DFT results

compound & space group & system & theory & remark & net moment [μB per atom] \\
\hline
ScTiZn₄Al₂ & No. 123 & - & DFT (PBEsol) & - & 0.05 \\
lithium iron(III) oxide & No. 13 & - & HSE06 hybrid DFT & - & 0.00 \\
Sc3VO4Cl4 & Fmm2 & - & MS1 & - & 0.17 \\
Mg3Mn2HgSe6 & P3m1 & on the lattice of Mg3Mn2HgS6 & mTASK & - & 0.83 \\
Au₂NiIn & No. 119 & constrained to the Au₂AgIn lattice & BLYP & - & 0.00 \\
Co₃Al & No. 225 & - & AM05 & - & 1.00 \\
Ni₆SiGa & No. 123 & - & HISS & - & 0.38 \\
CaFeS₂O₈ & No. 12 & - & AM05+U+SOC & - & 0.33 \\
ZrCo2As2 & I4/mmm & - & DFT-LDA & - & 0.22 \\
MoAg₈ & No. 139 & - & DFT (PBEsol) & - & 0.33 \\
MoCo & No. 123 & constrained to the MoIr lattice & LDA (VWN) & - & 0.00 \\
Fe₂Co & No. 139 & at p = 4 GPa & r2SCAN+rVV10 & - & 2.46 \\
NbFeNiGa & I-4m2 & - & r2SCAN meta-GGA & - & 0.50 \\
CsLiMnTe₂ & No. 119 & - & LC-ωPBE & not the ground state & 1.00 \\
Sr₂Li₂CoO₂S₂ & No. 139 & +0.75% [001] uniaxial strain & DFT-LDA & - & 0.20 \\
V₅Fe & No. 123 & constrained to the Ta₅Fe lattice & DFT-LDA & doubtful & 0.01 \\
Ti₆Mn₄FeRu & No. 139 & - & optB88-vdW & - & 0.15 \\
Li₃CeBi₂ & No. 164 & +1.5% (101̄0) biaxial strain, out-of-plane dimension fixed & r2SCAN+SOC & - & 0.17 \\
NiCuC₄N₄ & No. 63 & - & BEEF-vdW & doubtful: it relaxed to a cell whose proportions differ from the given one's by over 8% & 0.10 \\
NbNi₃ & No. 221 & - & DFT-LDA & - & 0.00 \\
Zr₂VAl₃ & No. 166 & - & DFT-LDA & - & 0.00 \\
GdIr2Ga2 & I4/mmm & - & r2SCAN meta-GGA & - & 1.45 \\
Ni5Ge & P-1 & - & WC & - & 0.00 \\
Er₂SbO₂ & No. 139 & - & DFT (PBEsol) & - & 1.14 \\